C$_{4}$Br$_{4}$S$_{3}$ in P$\bar{1}$, at 3 gigapascals by HSE06+D3 -> mean atomic volume 20.0 Å³/atom
V5RhCd2 in P-4m2 by DFT-PBEsol -> N(E) within ~0.2 eV of E$_{F}$ 1.392 states/eV per atom
Ga$_{2}$B$_{4}$N$_{5}$As in P3m1 by rVV10 -> mean atomic volume 10.9 Å³/atom
Cr$_{3}$AgSe$_{8}$ in C2/m, ferromagnetic (010) sheets with alternating magnetization by r2SCAN-L -> calculated band gap E$_{g}$ 0.00 eV
NaLuTe$_{2}$ in P3m1, P3m1-type order, 25% pairs of dissimilar atoms by DFT-r2SCAN -> E$_{form}$ -1.15 eV atom⁻¹
Zr$_{4}$PtCu in I422, +1% isotropic strain within the (100) plane by DFT-r2SCAN -> mean atomic volume 19.8 Å³/atom
Cd3Mg3S2Se4 in P3m1, -3% uniaxial strain along [11-20] by DFT-r2SCAN -> mean atomic volume 26.1 Å³/atom
Ni8AuInSn2 in P3m1, at 16 GPa by r2SCAN+SOC -> mean atomic volume 12.4 Å³/atom
SrBiO$_{3}$ in C2/m by DFT-HSE06 -> calculated minimum direct band gap 1.861 eV, median optical transition energy 5.345 eV
BSe in R3m by rev-vdW-DF2 -> mean atomic volume 16.3 Å³/atom
Ba$_{2}$UCuS$_{6}$ in Fm$\bar{3}$m by DFT-PBEsol -> lowest optical phonon frequency at Γ (imaginary shown as negative) -72.17 1/cm
Na$_{2}$PbHfSe$_{4}$ in P2/m by PET-OMat-S (machine-learned potential) -> lowest optical phonon frequency at Γ (imaginary shown as negative) 33.42 1/cm